Formula & Functional & Remark & Result \\
\hline
WSi2(110) on top of Cu(111), lattice match 2 & r2SCAN+rVV10 & - & ideal work of separation 3.52 J m⁻²; shortest nearest-neighbor distance across the interface 2.53 Å; contact potential -0.623 eV \\
CaSe(100) on top of GaAs(100), lattice match 2 & r2SCAN+rVV10 & - & ideal work of separation 0.754 J m⁻²; shortest nearest-neighbor distance across the interface 2.75 Å; interface dipole Δ -1.15 eV \\
Fm-3m SrSe(100) on I-42m Cu2ZnSiTe4(001) & r2SCAN+rVV10 & - & ideal work of separation 0.637 J m⁻²; shortest nearest-neighbor distance across the interface 2.41 Å; interface dipole Δ -0.996 eV \\
Sc2O3(100) on top of cubic GaN(100) & r2SCAN+rVV10 & - & ideal work of separation 2.89 J m⁻²; shortest nearest-neighbor distance across the interface 1.81 Å; interface dipole Δ -0.989 eV \\
Fd-3m MgIn2S4(100) on I-42m Cu2HgGeS4(001) & r2SCAN+rVV10 & - & ideal work of separation 0.484 J m⁻²; shortest nearest-neighbor distance across the interface 2.20 Å; interface dipole Δ 0.0153 eV \\
Fd-3m LaRu2(110) on Fm-3m Au(111) & r2SCAN+rVV10 & - & ideal work of separation 2.87 J m⁻²; shortest nearest-neighbor distance across the interface 2.72 Å; contact potential -2.55 eV \\
Ru(0001) on ZnF2(110) (rutile structure) & r2SCAN+rVV10 & this method failed a lab check: a work of adhesion's change between two substrates & ideal work of separation 0.930 J m⁻²; adhesion work (no more than twice the surface energy of the metal) 0.926 J m⁻²; angle of contact 136 ° \\
Al(111)/KCl(110) interface & r2SCAN+rVV10 & this method failed a lab check: a work of adhesion's change between two substrates & ideal work of separation 0.290 J m⁻²; adhesion work (no more than twice the surface energy of the metal) 0.294 J m⁻²; angle of contact 136 ° \\